Computed values

Boltzmann equation in r2SCAN+rVV10 run on Zn2AsI (I-42d, tetragonal) finished: wave-like tunneling fraction of the lattice thermal conductivity at room temperature from r2SCAN with van der Waals corrections = 13 %, ratio of largest to smallest principal lattice thermal conductivity at room temperature from the phonon Boltzmann equation at the r²SCAN level = 1.19, minimum over directions of the lattice thermal conductivity κl at room temperature from r2SCAN Boltzmann transport = 1.17 W m-1 K-1, mode-averaged phonon linewidth normalized by frequency at room temperature in r2SCAN with van der Waals corrections = 4.5 %, direction-averaged lattice contribution to the thermal conductivity at room temperature from Boltzmann transport theory at the r2SCAN level = 1.24 W m-1 K-1
r2SCAN run on FeW2O6 (Immm, orthorhombic), wavelength: 633, thickness: 10 finished: lowest principal plasma energy = 2.86 eV, second-largest principal plasma energy ħω_p as a fraction of the largest = 0.71, optical transmission window width above the lowest-energy plasmon = 0.20 eV, reflectivity R(λ = 633 nm) = 51 %, −ε1/ε2 at 633 nm = 1.39, lightness in CIE L*a*b* colour space = 46
r2SCAN+U run on Zn2Ni3O8 (P4_332, cubic), (100) face, no spin finished: surface formation energy = 0.99 J m-2
DD-r2SCANH with spin-orbit coupling run on KAsTeS (Cc, monoclinic) finished: Eg^dir − Eg (DD-r2SCANH) = 0.00 eV
r2SCAN+U run on NiPtCr2O6 (R3, rhombohedral) finished: volume = 10.1 A^3/atom
Boltzmann equation in r2SCAN+U run on FeNbO4 (C2/m) finished: coherence fraction κC/κL at room temperature (r2SCAN+U, BTE) = 5.71 %, mean phonon Γ/ω at room temperature (r2SCAN+U BTE) = 2.30 %
r2SCAN+rVV10 run on Rb2W3Mo3Te3Se3 (P-6, hexagonal) finished: volume = 26.0 A^3/atom
r2SCAN, from the optical spectrum run on Mn5Fe3Si16 (P4/mmm, tetragonal), wavelength: 633, thickness: 10 finished: conduction-electron plasma energy = 2.57 eV
HSE06 fit to orders run on ZnMo2O4 (Fd-3m, cubic), transition: Néel finished: mean-field T_N from exchange constants fitted to magnetic orderings in HSE06 = 718 K, Curie-Weiss temperature from HSE06 energy mapping = -2126 K
r2SCAN, with independent particles run on W2Re4Ir (Cmcm) finished: extinction coefficient k of the film at 365 nm = 3.15, n_film(365 nm) = 3.48
r2SCAN with the gap of HSE06, with independent particles run on monoclinic calcium pyroniobate finished: extinction coefficient k of the film at 193 nm = 1.29, n_film(193 nm) = 2.69
r2SCAN+rVV10 run on KBaCu2Sb2 (P2_1/c, monoclinic), (11-2) face finished: work function = 3.68 eV
r2SCAN run on Be2ZrO4 (Pba2, orthorhombic) finished: magnetic moment = 0.00 μ_B/atom
r2SCAN+rVV10 run on Nb2SiTe4 (P2_1/c, monoclinic), temperature: 300 finished: lattice contribution to the c-axis thermal conductivity at room temperature from Boltzmann transport theory at the r2SCAN level = 2.98 W m-1 K-1
HSE06, on the structure from r2SCAN run on YCrWO6 (P312, trigonal) finished: ε_inf = 4.38
r2SCAN+rVV10 run on SiS2F12 (R-3m, rhombohedral), (01-18) face (remark: perhaps lowered by a distortion) finished: surface formation energy = 0.15 J m-2